SrHg2InBi (C2/m, No. 12), biaxial ε_∥ = +1%, (010) plane
functional: vdW-DF
volume: 32.1 Å³/atom